formula & space group & theory & surface energy [J/m²] \\
\hline
BiLu$_2$O$_2$ (1 0 3) surface & I4/mmm, No. 139 & r2SCAN & 0.89 \\